Simulation summary

r2SCAN on HSE06 geometries predicts that an oxygen divacancy (V_{O}–V_{O}) in monoclinic hafnium oxide in P2_1/c (charge -3, spin 1/2, on the O site with 4 Hf at a mean 2.20 Å and the O site with 4 Hf at a mean 2.20 Å, about Ci symmetry, nucleus: Hf with 5 O at 2.09 to 2.38 Å, 3.17 Å from the atom with the most spin, mean of 2 alike) (remark: hardly checked against measurements for such a metal; the orbital term is left out, and may be large; the isotropic part lacks core polarization) has an isotropic ¹⁷⁷Hf hyperfine coupling a of 44.8 MHz and an axial ¹⁷⁷Hf hyperfine coupling b (A∥ = a + 2b) of -3.65 MHz.